Simulation summary

Calculations on HfTi2Ni9 (P4/mmm) with DFT (r2SCAN) yield an intraband plasma frequency of 2.18 eV, an rms electron group velocity at EF of 3.66 ×10⁵ m/s, a resistivity–mean free path product (ρλ) of 48.3 ×10⁻¹⁶ Ω m², a smallest intraband plasma frequency of 1.55 eV, a maximum plasma frequency of 2.43 eV and a product of resistivity and electron mean free path along the most favourable axis of 41.9 ×10⁻¹⁶ Ω m².
Calculations on La2CuZn3Ga4 (#115) with DFT (r2SCAN) yield an intraband plasma frequency of 4.82 eV, an rms electron group velocity at EF of 7.13 ×10⁵ m/s, a resistivity–mean free path product (ρλ) of 15.6 ×10⁻¹⁶ Ω m², a smallest intraband plasma frequency of 4.10 eV, a maximum plasma frequency of 5.14 eV and a product of resistivity and electron mean free path along the most favourable axis of 13.5 ×10⁻¹⁶ Ω m².
Calculations on Tl2Mo9S11 (#148) with DFT (r2SCAN) yield an intraband plasma frequency of 0.82 eV, an rms electron group velocity at EF of 1.22 ×10⁵ m/s, a resistivity–mean free path product (ρλ) of 98.5 ×10⁻¹⁶ Ω m², a smallest intraband plasma frequency of 0.51 eV, a maximum plasma frequency of 0.93 eV and a product of resistivity and electron mean free path along the most favourable axis of 77.5 ×10⁻¹⁶ Ω m².
Calculations on Sr4LaTe5 (I4/mmm) with r²SCAN+rVV10 yield an intraband plasma frequency of 2.04 eV, an rms electron group velocity at EF of 5.24 ×10⁵ m/s, a resistivity–mean free path product (ρλ) of 64.4 ×10⁻¹⁶ Ω m², a smallest intraband plasma frequency of 0.68 eV, a maximum plasma frequency of 2.45 eV and a product of resistivity and electron mean free path along the most favourable axis of 45.3 ×10⁻¹⁶ Ω m².
Calculations on YPtCu4 (#216) with DFT (r2SCAN) yield an intraband plasma frequency of 4.52 eV, an rms electron group velocity at EF of 3.97 ×10⁵ m/s and a resistivity–mean free path product (ρλ) of 11.6 ×10⁻¹⁶ Ω m².
Calculations on Ba2CuZrSe5 (#36) with r²SCAN+rVV10 yield an intraband plasma frequency of 1.51 eV, an rms electron group velocity at EF of 2.34 ×10⁵ m/s, a resistivity–mean free path product (ρλ) of 52.6 ×10⁻¹⁶ Ω m², a smallest intraband plasma frequency of 0.65 eV, a maximum plasma frequency of 2.19 eV and a product of resistivity and electron mean free path along the most favourable axis of 26.8 ×10⁻¹⁶ Ω m².
With DFT (r2SCAN), we obtain for Ni2Ga2Ge (P-3m1) an intraband plasma frequency of 5.08 eV, an rms electron group velocity at EF of 6.95 ×10⁵ m/s, a resistivity–mean free path product (ρλ) of 14.1 ×10⁻¹⁶ Ω m², a smallest intraband plasma frequency of 3.81 eV, a maximum plasma frequency of 5.60 eV and a product of resistivity and electron mean free path along the most favourable axis of 12.0 ×10⁻¹⁶ Ω m².
Calculations on Ni6PdPt5 (#71) with DFT (r2SCAN) yield an intraband plasma frequency of 6.19 eV, an rms electron group velocity at EF of 4.23 ×10⁵ m/s, a resistivity–mean free path product (ρλ) of 6.70 ×10⁻¹⁶ Ω m², a smallest intraband plasma frequency of 5.84 eV, a maximum plasma frequency of 6.38 eV and a product of resistivity and electron mean free path along the most favourable axis of 6.44 ×10⁻¹⁶ Ω m².